{"compound": "Ga₄InAlP₄As₂(010)", "space_group": "Cm, #8", "system": "17.8 Å thick", "method": "PBE+D3(BJ)", "electron affinity [eV]": 4.35}
{"compound": "Al₂In₄P₃As₃", "space_group": "Cm, #8", "method": "PET-OMat-S (machine-learned potential)", "bulk elastic modulus [GPa]": 59}